Computed values

According to optB86b-vdW, monoclinic C5 Fe1 O5 [C2/c] (at 4 GPa) (remark: doubtful) has a mh* (harmonic average over directions) of 5.205 m_e.
At the LDA level, α-CF4 [C2/c] shows an electron effective mass of 0.65 m_e.